First-principles data

- bixbyite In2O3 in Ia-3, Mg on In's site next to interstitial F, charge -1, spin 1/2, on the In site with 6 O at a mean 2.18 Å, about C1 symmetry, nucleus: In with 6 O at 2.13 to 2.26 Å, 2.26 Å from the atom with the most spin: r2SCAN on HSE06 geometries (remark: a lower, rearranged state exists) ¹¹⁵In nuclear quadrupole coupling constant 94.6 MHz, Voronoi atomic spin population ρ -0.004 electrons
- WN in #221, Cl$_{i}$ diffusion, Cl replacing N at rest, the N atom kicked out, gas reference HCl and H$_{2}$ at 1 bar each, dilute, no compounds formed: r2SCAN+rVV10 + harmonic transition-state theory on rescaled r2SCAN geometries and vibrations (remark: not checked against measurements; the lowest interstitial has a host atom off its site, which may take a high barrier to reach; in the undisturbed crystal it would dissolve less, bind to vacancies much more strongly and perhaps move faster; one saddle of the network is mostly a move of host atoms, with an assumed prefactor; a lower path may have been missed) base-10 logarithm of the permeability in atoms per meter per second at 100 °C -110.6, base-10 logarithm of the permeability in atoms per meter per second at 400 °C -54.0, base-10 logarithm of the permeability in atoms per meter per second at 800 °C -27.7
- otherwise H-covered diamond(111), reaction H(g) + F* → HF(g) (abstraction by a radical) at a surface C atom, a neighbouring C bears H, 0.88 nm² cell: r2SCAN+rVV10 Bader charge of the reacting C atom at the transition state 0.15 e, Bader charge of the reacting F atom at the transition state -0.61 e, Bader charge of the reacting H atom at the transition state 0.13 e
- an O vacancy with added Cl near the interface of amorphous HfO2 on amorphous SiO2, 1.2 Å into the amorphous HfO2 from interface 1: TASK (remark: one site in one model; a metastable level in HSE06; the glass itself may hold the carrier; the same calculation in HSE06 missed its lab check) thermodynamic charge-state transition energy (0/-1) measured from the valence band top of amorphous HfO$_{2}$ 4.40 eV
- hydrogenated amorphous silicon, with 10% H (modelled as H12Si108), reaction Si-Si + HBr → Si-Br + H-Si of one molecule with one Si-Si bond, at one 2.43 Å bond picked for a low transition state, with the attacked Si bonded to 4 Si, and the leaving Si to 4 Si at angles of 94°, 104° and 126° to the bond: r2SCAN+rVV10 (remark: not checked against measurements; a learned potential made the glass; some cells of the glass have a lower form) initial-state energy (molecule next to the bond) referenced to the free gas and the bare glass -0.42 eV
- Pt(MeCp)Me3 adsorbed on 4H-SiC(0001), with one H on each top Si atom, coverage 1.02 per nm², intact: r2SCAN+rVV10 substrate deformation energy E$_{def}$,sub 0.00 eV, deformation energy of the adsorbate 0.01 eV, adsorbate-surface interaction energy E$_{int}$ at the adsorbed geometry -0.43 eV, E$_{ads}$,nl (nonlocal dispersion part of the adsorption energy) -0.39 eV
- O vacancy with added H near the interface of SiO2 on the polar faces of 4H-SiC (model 3), in a-SiO$_{2}$ 0.8 Å from interface 1, the Si-face 4H-SiC(0001)/a-SiO$_{2}$ interface: HISS (remark: one site in one model; the carrier is trapped on other atoms nearby; its depth differs with its charge; not checked against measurements) binding energy E$_{b}$ referenced to an isolated H atom, positive for a bound state, with the defect charge unchanged at -1 2.03 eV
- Ir$_{50}$Ti$_{50}$ (amorphous), prepared by the melt-quenching technique: r2SCAN on PBEsol geometries (remark: a learned potential made the glass) approximate Ir share of the PDOS at E$_{F}$ 40 %, approximate Ti share of the PDOS at E$_{F}$ 60 %